HSE06 gives a Ta_Si center in β-Si3N4 [P63/m] (charge-state-specific ground-state geometry) (remark: the supercell may bias an open shell's anisotropy; not checked against measurements) an algebraically smallest eigenvalue of P_ij, the elastic dipole tensor, in the 0 charge state (positive if the crystal expands) of 9.0 eV, a middle principal value of the elastic dipole tensor P_ij at q = 0 (positive = expands the crystal) of 18.7 eV and a largest principal value of the elastic dipole tensor in charge state 0 (positive for lattice expansion) of 23.1 eV.
HSE06 gives F on O's site in monoclinic HfO2 [P21/c] (in its lowest form at each charge) (remark: the supercell may bias an open shell's anisotropy; not checked against measurements) an algebraically smallest eigenvalue of P_ij, the elastic dipole tensor, in the 0 charge state (positive if the crystal expands) of 0.0 eV, a middle principal value of the elastic dipole tensor P_ij at q = 0 (positive = expands the crystal) of 1.5 eV and a largest principal value of the elastic dipole tensor in charge state 0 (positive for lattice expansion) of 5.0 eV.
HSE06 predicts that the (Cl_O–F_O) defect complex in monoclinic ZrO2 (charge-state-specific ground-state geometry) (remark: the supercell may bias an open shell's anisotropy; not checked against measurements) has a lowest diagonal component of the elastic dipole tensor in its principal axes, for charge state +1 and a Fermi level at the valence band edge (positive if it swells the crystal) of 4.1 eV, an elastic dipole P_mid (intermediate eigenvalue, positive for outward expansion of the crystal), charge +1, E_F = VBM of 7.5 eV and a highest elastic dipole principal value for the defect with charge +1, Fermi level at the top of the valence band (expansion positive) of 18.2 eV.
PBEsol predicts that a W_Ni center in orthorhombic NiSi [Pnma] (remark: not checked against measurements) has a lowest principal value of the force dipole tensor (positive when it dilates the crystal) of 7.1 eV, a P_2, elastic dipole tensor eigenvalue with P_1 ≤ P_2 ≤ P_3 (positive for expansion) of 9.9 eV and a maximum eigenvalue of the elastic dipole tensor P_ij (positive = expansive) of 12.5 eV.
PBEsol predicts that a Ga_i center in α-quartz SiO2 [P3221] (at the lowest point of the migration energy curve) (remark: a rival form or path lies close; not checked against measurements) has a lowest diagonal component of the elastic dipole tensor in its principal axes, for charge state +3 and a Fermi level at the valence band edge (positive if it swells the crystal) of -3.0 eV, an elastic dipole P_mid (intermediate eigenvalue, positive for outward expansion of the crystal), charge +3, E_F = VBM of -0.8 eV and a highest elastic dipole principal value for the defect with charge +3, Fermi level at the top of the valence band (expansion positive) of -0.3 eV.
HSE06 predicts that the (N_O–N_O) defect complex in anatase (TiO2) (charge-state-specific ground-state geometry) (remark: not checked against measurements) has a lowest diagonal component of the elastic dipole tensor in its principal axes, for charge state +4 and a Fermi level at the valence band edge (positive if it swells the crystal) of 20.4 eV, an elastic dipole P_mid (intermediate eigenvalue, positive for outward expansion of the crystal), charge +4, E_F = VBM of 23.5 eV and a highest elastic dipole principal value for the defect with charge +4, Fermi level at the top of the valence band (expansion positive) of 28.8 eV.
DD-r2SCAN predicts that a Li_C center in C [Fd-3m] (charge-state-specific ground-state geometry) has a lowest diagonal component of the elastic dipole tensor in its principal axes, for charge state -1 and a Fermi level at the valence band edge (positive if it swells the crystal) of 12.6 eV, an elastic dipole P_mid (intermediate eigenvalue, positive for outward expansion of the crystal), charge -1, E_F = VBM of 13.4 eV and a highest elastic dipole principal value for the defect with charge -1, Fermi level at the top of the valence band (expansion positive) of 23.4 eV.
r²SCAN predicts that the (As_Ge–F_O) defect complex in tetragonal GeO2 (charge-state-specific ground-state geometry) (remark: not checked against measurements) has an algebraically smallest eigenvalue of P_ij, the elastic dipole tensor, in the 0 charge state (positive if the crystal expands) of 14.5 eV, a middle principal value of the elastic dipole tensor P_ij at q = 0 (positive = expands the crystal) of 15.6 eV and a largest principal value of the elastic dipole tensor in charge state 0 (positive for lattice expansion) of 21.8 eV.
r²SCAN predicts that the (B_Al–C_N) defect complex in AlN (charge-state-specific ground-state geometry) (remark: not checked against measurements) has a lowest diagonal component of the elastic dipole tensor in its principal axes, for charge state -1 and a Fermi level at the valence band edge (positive if it swells the crystal) of -13.6 eV, an elastic dipole P_mid (intermediate eigenvalue, positive for outward expansion of the crystal), charge -1, E_F = VBM of -4.2 eV and a highest elastic dipole principal value for the defect with charge -1, Fermi level at the top of the valence band (expansion positive) of -3.2 eV.
r²SCAN gives P on Ge's site next to interstitial O in diamond-cubic Ge [Fd-3m] (in its lowest form at each charge) a lowest diagonal component of the elastic dipole tensor in its principal axes, for charge state +1 and a Fermi level at the valence band edge (positive if it swells the crystal) of 0.1 eV, an elastic dipole P_mid (intermediate eigenvalue, positive for outward expansion of the crystal), charge +1, E_F = VBM of 0.5 eV and a highest elastic dipole principal value for the defect with charge +1, Fermi level at the top of the valence band (expansion positive) of 13.3 eV.
DD-r2SCAN gives the (O_C–Vac_C) defect complex in 3C-SiC [F-43m] (charge-state-specific ground-state geometry) (remark: not checked against measurements) an algebraically smallest eigenvalue of P_ij, the elastic dipole tensor, in the 0 charge state (positive if the crystal expands) of -27.2 eV, a middle principal value of the elastic dipole tensor P_ij at q = 0 (positive = expands the crystal) of 4.4 eV and a largest principal value of the elastic dipole tensor in charge state 0 (positive for lattice expansion) of 16.2 eV.
r²SCAN predicts that a Cr_In center in c-In2O3 (charge-state-specific ground-state geometry) (remark: the supercell may bias an open shell's anisotropy; not checked against measurements) has a lowest diagonal component of the elastic dipole tensor in its principal axes, for charge state +1 and a Fermi level at the valence band edge (positive if it swells the crystal) of -10.9 eV, an elastic dipole P_mid (intermediate eigenvalue, positive for outward expansion of the crystal), charge +1, E_F = VBM of -10.5 eV and a highest elastic dipole principal value for the defect with charge +1, Fermi level at the top of the valence band (expansion positive) of -9.9 eV.
PBEsol predicts that a Vac_Ti center in α-Ti (at the lowest point of the migration energy curve) (remark: this method missed its lab check) has a lowest principal value of the force dipole tensor (positive when it dilates the crystal) of -6.4 eV, a P_2, elastic dipole tensor eigenvalue with P_1 ≤ P_2 ≤ P_3 (positive for expansion) of -4.4 eV and a maximum eigenvalue of the elastic dipole tensor P_ij (positive = expansive) of -4.4 eV.
r²SCAN predicts that the (Zn_Ti–Vac_Ti) defect complex in TiN (at the lowest point of the migration energy curve) (remark: a rival form or path lies close; not checked against measurements) has a lowest principal value of the force dipole tensor (positive when it dilates the crystal) of -6.6 eV, a P_2, elastic dipole tensor eigenvalue with P_1 ≤ P_2 ≤ P_3 (positive for expansion) of -3.4 eV and a maximum eigenvalue of the elastic dipole tensor P_ij (positive = expansive) of -3.4 eV.
DD-r2SCAN gives a S_O center in InGaZnO4 [P2/m] (ordered cations, ground-state configuration in each charge state) (remark: not checked against measurements) an algebraically smallest eigenvalue of P_ij, the elastic dipole tensor, in the 0 charge state (positive if the crystal expands) of 12.8 eV, a middle principal value of the elastic dipole tensor P_ij at q = 0 (positive = expands the crystal) of 13.3 eV and a largest principal value of the elastic dipole tensor in charge state 0 (positive for lattice expansion) of 20.1 eV.
HSE06 gives the (H_i–O_i) defect complex in α-Al2O3 (charge-state-specific ground-state geometry) (remark: not checked against measurements) a lowest diagonal component of the elastic dipole tensor in its principal axes, for charge state -1 and a Fermi level at the valence band edge (positive if it swells the crystal) of 10.6 eV, an elastic dipole P_mid (intermediate eigenvalue, positive for outward expansion of the crystal), charge -1, E_F = VBM of 17.5 eV and a highest elastic dipole principal value for the defect with charge -1, Fermi level at the top of the valence band (expansion positive) of 33.1 eV.
r²SCAN gives the (Ti_Hf–H_i) defect complex in ordered Hf0.5Zr0.5O2 [Pc] (alloy with ordered site occupancies, energetically preferred defect structure taken separately for each charge) (remark: the supercell may bias an open shell's anisotropy; not checked against measurements) a lowest diagonal component of the elastic dipole tensor in its principal axes, for charge state -2 and a Fermi level at the valence band edge (positive if it swells the crystal) of -3.8 eV, an elastic dipole P_mid (intermediate eigenvalue, positive for outward expansion of the crystal), charge -2, E_F = VBM of 6.2 eV and a highest elastic dipole principal value for the defect with charge -2, Fermi level at the top of the valence band (expansion positive) of 10.1 eV.
HSE06 gives the (C_O–Vac_O) defect complex in monoclinic Ga2O3 (charge-state-specific ground-state geometry) (remark: not checked against measurements) a lowest diagonal component of the elastic dipole tensor in its principal axes, for charge state -2 and a Fermi level at the valence band edge (positive if it swells the crystal) of 2.7 eV, an elastic dipole P_mid (intermediate eigenvalue, positive for outward expansion of the crystal), charge -2, E_F = VBM of 10.8 eV and a highest elastic dipole principal value for the defect with charge -2, Fermi level at the top of the valence band (expansion positive) of 15.0 eV.
r²SCAN predicts that the (Li_i–O_i) defect complex in Si (charge-state-specific ground-state geometry) has a lowest diagonal component of the elastic dipole tensor in its principal axes, for charge state +1 and a Fermi level at the valence band edge (positive if it swells the crystal) of 5.8 eV, an elastic dipole P_mid (intermediate eigenvalue, positive for outward expansion of the crystal), charge +1, E_F = VBM of 6.1 eV and a highest elastic dipole principal value for the defect with charge +1, Fermi level at the top of the valence band (expansion positive) of 20.2 eV.
r²SCAN predicts that interstitial F in ZrSiO4 [I41/amd] (in the lowest form on its migration path) (remark: a rival form or path lies close; not checked against measurements) has a lowest diagonal component of the elastic dipole tensor in its principal axes, for charge state -1 and a Fermi level at the valence band edge (positive if it swells the crystal) of 1.6 eV, an elastic dipole P_mid (intermediate eigenvalue, positive for outward expansion of the crystal), charge -1, E_F = VBM of 6.2 eV and a highest elastic dipole principal value for the defect with charge -1, Fermi level at the top of the valence band (expansion positive) of 6.5 eV.
r²SCAN gives a C_N center in Si2N2O [Cmc21] (charge-state-specific ground-state geometry) (remark: not checked against measurements) a lowest diagonal component of the elastic dipole tensor in its principal axes, for charge state -1 and a Fermi level at the valence band edge (positive if it swells the crystal) of 3.2 eV, an elastic dipole P_mid (intermediate eigenvalue, positive for outward expansion of the crystal), charge -1, E_F = VBM of 7.5 eV and a highest elastic dipole principal value for the defect with charge -1, Fermi level at the top of the valence band (expansion positive) of 9.1 eV.
HSE06 predicts that the (P_Ge–P_Si) defect complex in zinc-blende Si0.5Ge0.5 (alloy with ordered site occupancies, energetically preferred defect structure taken separately for each charge) (remark: not checked against measurements) has a lowest diagonal component of the elastic dipole tensor in its principal axes, for charge state +1 and a Fermi level at the valence band edge (positive if it swells the crystal) of -5.3 eV, an elastic dipole P_mid (intermediate eigenvalue, positive for outward expansion of the crystal), charge +1, E_F = VBM of -5.3 eV and a highest elastic dipole principal value for the defect with charge +1, Fermi level at the top of the valence band (expansion positive) of 5.5 eV.
PBEsol gives a Mn_i center in GaN (at the lowest point of the migration energy curve) (remark: a rival form or path lies close; the supercell may bias an open shell's anisotropy; not checked against measurements) a lowest diagonal component of the elastic dipole tensor in its principal axes, for charge state +2 and a Fermi level at the valence band edge (positive if it swells the crystal) of 12.6 eV, an elastic dipole P_mid (intermediate eigenvalue, positive for outward expansion of the crystal), charge +2, E_F = VBM of 19.6 eV and a highest elastic dipole principal value for the defect with charge +2, Fermi level at the top of the valence band (expansion positive) of 19.6 eV.
PBEsol gives a H_i center in cubic Y2O3 [Ia-3] (at the lowest point of the migration energy curve) (remark: not checked against measurements) a lowest diagonal component of the elastic dipole tensor in its principal axes, for charge state +1 and a Fermi level at the valence band edge (positive if it swells the crystal) of 0.0 eV, an elastic dipole P_mid (intermediate eigenvalue, positive for outward expansion of the crystal), charge +1, E_F = VBM of 2.3 eV and a highest elastic dipole principal value for the defect with charge +1, Fermi level at the top of the valence band (expansion positive) of 4.7 eV.